We ran r²SCAN with HSE06 band edges on Bi on Ge(110) and found that its φ_Bn is 0.64 eV and its φ_Bp is 0.02 eV.
We ran r2SCAN on Ni substituting for Ti at the TiC(111)/4H-SiC(0001) interface (3.05×10¹⁴ per cm²) (remark: the cell has a built-in field; a lone dopant may differ; an idealized interface; this method failed its lab check on Si and Ge) and found that its n-type Schottky barrier height is 0.89 eV and its φ_B,p is 1.71 eV.
When orthorhombic Al4CO4(010) covered by cubic NbIr3(111) is calculated with r²SCAN+rVV10 with HSE06 band edges (remark: this method failed a lab check: a barrier's change between two metals on one substrate), the φ_Bn is 2.08 eV and the φ_Bp is 3.13 eV.
When TiO2(100) (P42/mnm) covered by cubic Pd13Te3(100) is calculated with r²SCAN+rVV10 with HSE06 band edges (remark: this method failed a lab check: a barrier's change between two metals on one substrate), the φ_Bn is 0.48 eV and the φ_Bp is 2.90 eV.
When cubic FeSi(110) covered by cubic YRh2(110) is calculated with r²SCAN+rVV10 with HSE06 band edges (remark: this method failed a lab check: a barrier's change between two metals on one substrate), the φ_Bn is 0.78 eV and the φ_Bp is 0.68 eV.
We ran r²SCAN with HSE06 band edges on Mo3Ge on GaN(10-10) (remark: this method failed its lab check) and found that its φ_Bn is 0.91 eV and its φ_Bp is 2.24 eV.
We ran r²SCAN with HSE06 band edges on the AlN(10-10)–PtCoO2 interface (remark: this method failed its lab check) and found that its φ_Bn is 4.21 eV and its φ_Bp is 1.40 eV.
We ran r²SCAN with HSE06 band edges on AuIn2 on GaN(10-10) (remark: this method failed its lab check) and found that its φ_Bn is 1.09 eV and its φ_Bp is 2.06 eV.
We ran r2SCAN on fluorine at an interfacial interstitial position in the TiN(001)/Si(001) contact (1.35×10¹⁴ per cm²) (remark: an idealized interface; this method failed its lab check) and found that its n-type Schottky barrier height is 0.57 eV and its φ_B,p is 0.21 eV.
We ran r²SCAN+rVV10 with HSE06 band edges on cubic Dy2O3(110) covered by TaN(10-11) (P-62m) (remark: this method failed a lab check: a barrier's change between two metals on one substrate; 4f levels left out) and found that its φ_Bn is 1.62 eV and its φ_Bp is 3.87 eV.
When hexagonal BeO(10-10) covered by hexagonal CrSb(10-10) is calculated with r²SCAN+rVV10 with HSE06 band edges (remark: this method failed a lab check: a barrier's change between two metals on one substrate), the φ_Bn is 6.27 eV and the φ_Bp is 3.32 eV.
We ran r²SCAN with HSE06 band edges on the Ge(100)–PtSn2 interface (remark: this method failed its lab check) and found that its φ_Bn is 0.71 eV and its φ_Bp is -0.06 eV.
We ran r²SCAN+rVV10 with HSE06 band edges on trigonal GeO2(10-11) covered by tetragonal NbP(001) (remark: this method failed a lab check: a barrier's change between two metals on one substrate) and found that its φ_Bn is 0.40 eV and its φ_Bp is 5.03 eV.
We ran r²SCAN with HSE06 band edges on ScIr on O-terminated diamond(111) (remark: this method failed its lab check) and found that its φ_Bn is 4.36 eV and its φ_Bp is 0.94 eV.
We ran r²SCAN+rVV10 with HSE06 band edges on orthorhombic Ba3P4(100) covered by cubic Cu3Au(110) (remark: this method failed a lab check: a barrier's change between two metals on one substrate) and found that its φ_Bn is 0.28 eV and its φ_Bp is 0.79 eV.
When cubic C(100) covered by tetragonal NbP(103) is calculated with r²SCAN+rVV10 with HSE06 band edges (remark: this method failed a lab check: a barrier's change between two metals on one substrate), the φ_Bn is 4.30 eV and the φ_Bp is 1.01 eV.